Computed values

1. Co5Al4Pb in P4/mmm, No. 123: r²SCAN (remark: doubtful) wavenumber of the lowest-lying optical phonon at the Brillouin zone centre (negative if imaginary) 43.32 cm^-1
2. InAlWO6 in P-31c, No. 163: PET-MAD-S 1.6 (machine-learned potential) wavenumber of the lowest-lying optical phonon at the Brillouin zone centre (negative if imaginary) 101.2 cm^-1
3. BaCdAsF in P4/nmm, No. 129: GGA-PBEsol wavenumber of the lowest-lying optical phonon at the Brillouin zone centre (negative if imaginary) 58.50 cm^-1
4. ZrTaAl in P6_3/mmc, No. 194: PET-OMAD-S (machine-learned potential) wavenumber of the lowest-lying optical phonon at the Brillouin zone centre (negative if imaginary) 82.64 cm^-1
5. C4Cl3CoO4Ge in R3, at 1 GPa: rVV10 wavenumber of the lowest-lying optical phonon at the Brillouin zone centre (negative if imaginary) 68.49 cm^-1
6. Au2CdGeS4 in Amm2, No. 38: MACE-MPA-0 (machine-learned potential) (remark: doubtful: it relaxed to a cell whose proportions differ from the given one's by over 8%) wavenumber of the lowest-lying optical phonon at the Brillouin zone centre (negative if imaginary) -38.28 cm^-1
7. Hf2GaAl3 in R-3m: HSE03 wavenumber of the lowest-lying optical phonon at the Brillouin zone centre (negative if imaginary) 108.0 cm^-1
8. TiNbCo5Al in Pmm2, No. 25: PET-OMat-S (machine-learned potential) wavenumber of the lowest-lying optical phonon at the Brillouin zone centre (negative if imaginary) 134.6 cm^-1
9. matlockite-type BaFI: GGA-PBEsol wavenumber of the lowest-lying optical phonon at the Brillouin zone centre (negative if imaginary) 65.50 cm^-1, ε_∞ (isotropic average) 3.885, directionally averaged long-wavelength refractive index 1.971, extraordinary minus ordinary refractive index -0.049
10. NaGeSb in P6_3mc, No. 186: PET-OMAD-S (machine-learned potential) wavenumber of the lowest-lying optical phonon at the Brillouin zone centre (negative if imaginary) 31.98 cm^-1
11. MgZr2Pt9 in P4/mmm, No. 123: EAM (force field) wavenumber of the lowest-lying optical phonon at the Brillouin zone centre (negative if imaginary) 40.53 cm^-1
12. Na5PO4Te in P4/nmm, No. 129: MACE-MPA-0 (machine-learned potential) wavenumber of the lowest-lying optical phonon at the Brillouin zone centre (negative if imaginary) 28.98 cm^-1
13. Ta8Ru3Cu5 in P4mm, No. 99: GGA-PBEsol wavenumber of the lowest-lying optical phonon at the Brillouin zone centre (negative if imaginary) 62.16 cm^-1
14. C6H12As2O8 in P-1, No. 2: rVV10 wavenumber of the lowest-lying optical phonon at the Brillouin zone centre (negative if imaginary) 48.31 cm^-1
15. MgIn2S4 in R-3m, No. 166: vdW-DF3-opt2 wavenumber of the lowest-lying optical phonon at the Brillouin zone centre (negative if imaginary) 31.30 cm^-1
16. Lu4SnSiS2 in I-4m2: r²SCAN wavenumber of the lowest-lying optical phonon at the Brillouin zone centre (negative if imaginary) 60.39 cm^-1
17. CS2 in P4_2/mnm, No. 136, at 2 GPa: rVV10 wavenumber of the lowest-lying optical phonon at the Brillouin zone centre (negative if imaginary) 78.11 cm^-1
18. TiO2 in P6_3/mmc, No. 194, at 4 GPa: GGA-PBEsol wavenumber of the lowest-lying optical phonon at the Brillouin zone centre (negative if imaginary) -104.1 cm^-1, ε_∞ (isotropic average) 3.180, directionally averaged long-wavelength refractive index 1.783, extraordinary minus ordinary refractive index 0.007 [experimental value: TiO2 (anatase, I41/amd) at ambient pressure: refractive index 2.55 (powder); TiO2 (rutile, P42/mnm) at ambient pressure: electronic permittivity 7.33 (low temperature), size of the birefringence 0.279 (single crystal, at 650 nm)]
19. VNbCN in C2/m, No. 12: PET-MAD-S 1.6 (machine-learned potential) wavenumber of the lowest-lying optical phonon at the Brillouin zone centre (negative if imaginary) 151.8 cm^-1
20. Ba2TiSnS6 in P4mm, No. 99: SevenNet-0 (machine-learned potential) (remark: doubtful: it relaxed to a cell whose proportions differ from the given one's by over 8%) wavenumber of the lowest-lying optical phonon at the Brillouin zone centre (negative if imaginary) 51.03 cm^-1
21. S in I4/mmm, No. 139, at 3 GPa: rVV10 wavenumber of the lowest-lying optical phonon at the Brillouin zone centre (negative if imaginary) 190.3 cm^-1
22. Ir3Co2 in Cmmm, No. 65: r²SCAN (remark: doubtful) wavenumber of the lowest-lying optical phonon at the Brillouin zone centre (negative if imaginary) 108.0 cm^-1
23. ordered MnS0.25Se0.75 in Amm2, No. 38: PET-OMat-S (machine-learned potential) (remark: not the ground state) wavenumber of the lowest-lying optical phonon at the Brillouin zone centre (negative if imaginary) 56.91 cm^-1
24. Mg4Ir8Al3Si in Pm-3m, No. 221: GGA-PBEsol wavenumber of the lowest-lying optical phonon at the Brillouin zone centre (negative if imaginary) 110.4 cm^-1